Calculated properties

a mean-field microkinetic model on RPBE//rev-vdW-DF2 (worse than guessing on published processes) predicts that thermal ALD of Rh on Rh(111) from Rh(CH2CHCH2)(CO)2, then (CH3)2NNH2 (doses: 10 Pa for 2 s then 100 Pa for 10 s, with 5 s purges) (remark: this model missed its lab check; the model has no sink for the precursor's carbon, so any that stays limits growth; unlimited, CVD-like growth from an endless supply of gas, with solid C favoured) has a net number of Rh atoms deposited per unit area per cycle at 200 °C of 0.59 atoms/nm², a net number of Rh atoms deposited per unit area per cycle at 300 °C of 65 atoms/nm² and a net number of Rh atoms deposited per unit area per cycle at 400 °C of 360 atoms/nm².